Calculated properties

Q: What does r²SCAN+rVV10 give for vacancy-compensated Al-doped zinc-blende ZnO (Al on 12.5% and vacancies on 6.25% of cation sites) (stress-free, one quasi-random Zn39Al6O48 cell)?
A: The effective coordination number around Zn is 3.9, the average bond length of Zn is 1.960 Å, the effective coordination number around Al is 4.0, the average bond length of Al is 1.775 Å, the effective coordination number around O is 3.6 and the average bond length of O is 1.921 Å.

Task: estimate the TASK result for Si interstitial near the SiO2/Si3N4 interface (2.3 Å into the amorphous Si3N4 from interface 1, bonded to 2 N at charge +2, bonded to 1 N + 3 Si at charge -2) (remark: one site in one model; the glass itself may hold the carrier; its rebonding leaves an atom further out short of a bond; not converged with the cell's size; the same calculation in HSE06 missed its lab check).
Answer: (+2/+1) charge transition level above the VBM of amorphous Si3N4 0.40 eV

Task: estimate the r²SCAN+rVV10 on rescaled rev-vdW-DF2 geometries result for Pd substituting for one Ta atom at a depth of 2.2 Å in Ta(110) (remark: the same calculation in rev-vdW-DF2 missed its lab check on pure metals).
Answer: ΔE_sub (Pd from Pd(s), Ta to Ta(s)) -0.22 eV and segregation energy ΔE_seg referenced to a like site 4.6 Å beneath the surface (negative values favour this site) 0.56 eV

Q: What does HSE give for an Y atom occupying a Zr lattice site in ordered Hf0.5Zr0.5O2 in No. 7 (polar orthorhombic phase, Hf and Zr in alternate (001) planes, charge 0, spin 1/2, about C1 symmetry, nucleus: O with 2 Hf at 2.11 to 2.16 Å, 1 Y at 2.38 Å and 1 O at 2.39 Å, with the most spin) (remark: a lower, rearranged state exists)?
A: The principal component of A(¹⁷O) with the smallest absolute value is 52.2 MHz, the ¹⁷O HFC principal value Aii (second largest in magnitude) is 53.5 MHz, the ¹⁷O HFC principal value Aii (greatest in magnitude) is -254 MHz and the A_iso^core(¹⁷O) is 87.6 MHz.

Task: estimate the GGA-PBEsol result for Co in Fm-3m (in shear on (111) along [-1-12], other stresses relaxed) (remark: past the first instability in PBEsol).
Answer: change in volume when sheared to 17.5% strain 1.4 %, change in volume when sheared to 21% strain 2.1 %, change in volume when sheared to 24.5% strain 3.0 %, change in volume when sheared to 28% strain 4.0 % and change in volume when sheared to 31.5% strain 4.8 %

Q: What does optB88-vdW//rev-vdW-DF2 give for Al(N(CH3)2)(iPr-amd) adsorbed on Al-terminated NiAl(100) (iPr-amd: N,N'-diisopropylacetamidinate) (remark: the same calculation in rev-vdW-DF2 missed its lab check)?
A: The energy of formation from Al(s), CH4(g), NH3(g) and H2(g) is 4.31 eV.

Task: estimate the GGA-PBEsol result for a lone Ag adatom on 1.5% biaxially compressed Cu(100) (remark: not checked against measurements).
Answer: activation energy for adatom hopping along the easiest direction 0.425 eV

Task: estimate the HISS result for a substitutional C dopant complexed with a substitutional Sb dopant in c-Si (net spin 0 μB at charge +1 and 1 μB at charge 0) (remark: the pair isn't bound at some charges; the carrier changes its orbital on the way; from an extrapolated curve; such barriers missed their lab check, and real ones can be far lower).
Answer: classical barrier to electron trapping by the defect in charge state +1, from configuration-coordinate curves 0.04 eV, Marcus activation energy for electron capture by the defect in charge state +1 0.06 eV and hole capture barrier from Marcus theory (initial charge state 0) 0.20 eV

Q: What does transition-state theory on r²SCAN+rVV10 give for one HF molecule in non-crystalline As2Se3 (at one cell's bottleneck, centred 2.19 Å from the nearest atom of the undisturbed glass, closest contact H to Se 2.60 Å) (remark: not checked against measurements; a learned potential made the glass; may hold only below about 10^3 Pa; the gas only turns or shifts at the saddle; a lower path may be missing; uncertain by an order of magnitude or more; a real film may be far more permeable)?
A: The decimal logarithm of the permeability P (mol m⁻¹ s⁻¹ Pa⁻¹) of that simulation cell in the dilute-gas limit at 25 °C is -15.3.

Q: What does HSE06 ΔSCF on r²SCAN+rVV10 geometries give for an F atom (bonded to H, and to Hf of the surface; donating an H bond to F) of intact adsorbed HF on HfO2(-111) (monoclinic, fluorinated, F coverage 18.3 nm⁻²) (coverage 0.76 per nm²) (remark: its lab check passed, but had no case like this; the surface is metastable, as it has a lower form; a bond of the surface opens)?
A: The EB(F 1s) (adsorbate-free surface E_vac = 0, calibrated to one experimental line) is 693.69 eV.

Task: estimate the RPBE result for Nb in No. 229 (in shear on (110) along [1-10], other stresses relaxed) (remark: not checked against measurements; in r2SCAN an instability sets in before the peak).
Answer: engineering shear strain γm corresponding to the stress maximum 21 %

Q: What does HSE06 ΔSCF on r²SCAN+rVV10 geometries give for a surface Ga atom (bonded to 3 O, and to N of the adsorbate; level with the adsorbate-free surface's top heavy atom) beside reacted SiH3(NiPr2) (split into C6H16NSi (on Ga and O) and H (on Ga)) on clean β-Ga2O3(010) slab (coverage 0.73 per nm²) (remark: its lab check passed, but had no case like this; the surface is metastable, as it has a lower form; other products may be lower)?
A: The Ga 2p3/2 relative binding energy (substrate line set to zero) is 0.58 eV.